r2SCAN + SOC predicts that Fr₂AgBiI₆ [Fm-3m] has a r²SCAN bandgap including SOC of 0.83 eV. r2SCAN + SOC predicts that BaSrH₄ [P4/mmm] has a r²SCAN bandgap including SOC of 1.12 eV. r2SCAN + SOC predicts that TlPbO(AsO₄) [C2/c] has a r²SCAN bandgap including SOC of 2.74 eV. r2SCAN + SOC gives CsLiYCl5 [C2/c] a r²SCAN bandgap including SOC of 5.28 eV. r2SCAN + SOC gives BaZnF4 [Cmc21] a r²SCAN bandgap including SOC of 5.43 eV. r2SCAN + SOC gives CsBa₂LaBr₈ [Pmmm] a r²SCAN bandgap including SOC of 2.93 eV. r2SCAN + SOC gives alpha-quartz-type BAsO₄ a r²SCAN bandgap including SOC of 5.19 eV. r2SCAN + SOC predicts that FrNaPo [P4/nmm] has a r²SCAN bandgap including SOC of 0.94 eV. r2SCAN + SOC predicts that C28H18N6O10Zn2 [P-1] has a r²SCAN bandgap including SOC of 2.50 eV. r2SCAN + SOC predicts that Rb₃Au₂TlBi₂ [Pm] has a r²SCAN bandgap including SOC of 0.00 eV. r2SCAN + SOC predicts that TlLaI [P-3m1] has a r²SCAN bandgap including SOC of 0.36 eV. r2SCAN + SOC predicts that Ba₇Cl₂F₁₂ [P-6] has a r²SCAN bandgap including SOC of 6.67 eV. r2SCAN + SOC gives AlPO₄ [P2₁] a r²SCAN bandgap including SOC of 6.28 eV. Experimentally, AlPO4 (phase not stated) has an optical gap of 8.1 eV. r2SCAN + SOC gives Al₂O₃ [P-31c] a r²SCAN bandgap including SOC of 6.73 eV. Experiment gives Al2O3 (phase not stated) a band gap of 8.86 eV (perpendicular). r2SCAN + SOC predicts that MgB2S4O16 [C2/c] has a r²SCAN bandgap including SOC of 7.23 eV. r2SCAN + SOC predicts that CsCdAuS₂ [Cmme] has a r²SCAN bandgap including SOC of 2.44 eV. Experiment gives CsCdAuS2 (phase not stated) a band gap of 3.0 eV. r2SCAN + SOC gives KScSe₄ [P4/nbm] a r²SCAN bandgap including SOC of 0.45 eV. r2SCAN + SOC predicts that K6HgSe4 [P63mc] has a r²SCAN bandgap including SOC of 1.73 eV. r2SCAN + SOC predicts that Ba₃TiTa₄O₁₅ [P4/mbm] has a r²SCAN bandgap including SOC of 2.55 eV. r2SCAN + SOC predicts that LuGaTeO₆ [P312] has a r²SCAN bandgap including SOC of 3.85 eV. r2SCAN + SOC predicts that Fr3Y(AsO4)2 [P-3m1] has a r²SCAN bandgap including SOC of 4.53 eV. r2SCAN + SOC predicts that LiTlHgF₄ [P2₁/m] has a r²SCAN bandgap including SOC of 2.64 eV. r2SCAN + SOC predicts that La₄PtO₇ [C2/m] has a r²SCAN bandgap including SOC of 0.66 eV. r2SCAN + SOC predicts that SrMgF4 [I41/a] has a r²SCAN bandgap including SOC of 7.67 eV.